Computed values

- B2 IrAl in No. 221, at a pressure of 8 GPa: PBEsol theoretical band gap 0.00 eV